Calculated properties

trigonal Bi2Te3 (bismuth telluride) [P-3c1, No. 165] by HSE06 -> computed min. direct gap 1.19 eV [lab value: Bi2Te3 (R-3m): smallest direct gap 0.18 eV]
trigonal Ca2C3H3IBr3 [P-3, No. 147] by HSE06 -> computed min. direct gap 3.33 eV, computed Eg^SOC 3.23 eV
ScO(OH) [R3m], no spin by r2SCAN+rVV10 -> computed min. direct gap 5.55 eV
tetragonal As4 In5 Sb1 [I-4, No. 82] by HSE06 -> computed min. direct gap 0.29 eV, crystal density 5.56 g/cc
tetragonal Ga1 Li5 N4 Zn2 [I-4, No. 82] by HSE06 -> computed min. direct gap 2.73 eV, computed Eg^SOC 2.73 eV
rhombohedral Ge1 O6 Ti1 Zn2 [R3, No. 146] by HSE06 -> computed min. direct gap 4.59 eV
cubic O8 Pb1 Th3 [I-43m, No. 217] by HSE06 -> computed min. direct gap 2.82 eV
tetragonal Cs2 Li4 Na1 Sb1 Te2 [P4/nmm, No. 129] by HSE06+D3 -> computed min. direct gap 1.74 eV, computed Eg^SOC 1.53 eV, crystal density 4.41 g/cc, energy above the convex hull of competing phases 16 meV atom⁻¹
triclinic Cs2 Hg1 S4 Sn1 [P-1, No. 2] by HSE06 -> computed min. direct gap 3.14 eV
tetragonal Ca2 O4 Ti1 [I4/mmm, No. 139] by HSE06 -> computed min. direct gap 3.77 eV
rhombohedral Ga1 Mg1 P1 Se1 [R3m, No. 160] by HSE06 -> computed min. direct gap 2.34 eV, computed Eg^SOC 2.29 eV
orthorhombic F6 Nb1 O2 V1 [Amm2, No. 38] by HSE06 -> computed min. direct gap 3.88 eV, computed Eg^SOC 3.88 eV
Cs2Mg2PtTiSb2O12 [P-1] by HSE06 -> computed min. direct gap 3.29 eV
trigonal Hf1 La1 O6 Sb1 [P312, No. 149] by HSE06 -> computed min. direct gap 5.25 eV
tetragonal Ba1 O5 Si1 Sr2 [I4/mcm, No. 140] by HSE06 -> computed min. direct gap 5.45 eV, crystal density 5.22 g/cc, energy above the convex hull of competing phases 10 meV atom⁻¹
monoclinic Cu2 Mg1 O4 Ti1 [C2/m, No. 12] by HSE06 -> computed min. direct gap 2.15 eV